Calculated properties

Within HSE12s, the (010) surface of NbW3Mo6 (P21/m) (4.4 Å film) (remark: doubtful: it includes the strain energy of another functional's geometry) is found to have an E_surf of 3.32 J m-2.
the IrF3 (11-20) surface (R-3c, No. 167) (7.4 Å thick film) was studied in r2SCAN+SOC (remark: doubtful: it includes the strain energy of another functional's geometry), where its E_surf equals 1.35 J m-2.
The (100) surface of ZrNi5B2 (Immm) (8.4 Å film) was studied in HISS (remark: doubtful: it includes the strain energy of another functional's geometry), where its E_surf equals 2.51 J m-2.
Within HSE12s, the Pb3Au (101) surface (I-42m, No. 121) (8.0 Å thick film) (remark: doubtful: it includes the strain energy of another functional's geometry) is found to have an E_surf of 0.39 J m-2.
The (111) surface of Rb2ReCl6 (Fm-3m) (11.5 Å film) was studied in HSE06 (remark: not the ground state), where its E_surf equals 0.06 J m-2.
Within PBEsol+D3(BJ), the Zn2HgCdTe4 (010) surface (Cm, No. 8) (11.1 Å thick film) (remark: doubtful: it includes the strain energy of another functional's geometry) is found to have an E_surf of 0.47 J m-2.
The (101) surface of Ir4Rh3 (I4/mmm) (8.0 Å film) was studied in vdW-DF2 (remark: doubtful: it includes the strain energy of another functional's geometry), where its E_surf equals 1.98 J m-2.
Within r²SCAN, the CuPtLa3 (010) surface (C2/m, No. 12) (6.1 Å thick film) is found to have an E_surf of 1.04 J m-2.
the InZnLa2 (110) surface (P4/mmm, No. 123) (10.6 Å thick film) was studied in rev-vdW-DF2 (remark: doubtful: it includes the strain energy of another functional's geometry), where its E_surf equals 0.92 J m-2.
Within PET-OMAD-S (machine-learned potential), the Al6PdLa2 (10-10) surface (P-3m1, No. 164) (15.7 Å thick film) is found to have an E_surf of 0.88 J m-2.
Within r2SCAN+D3(BJ), the (001) surface of Sc2ZnN (Cmcm) (6.6 Å film) is found to have an E_surf of 1.76 J m-2.
The (010) surface of Ba2N2F (C2/c) (4.1 Å film) was studied in r2SCAN+SOC (remark: doubtful: it includes the strain energy of another functional's geometry), where its E_surf equals 0.66 J m-2.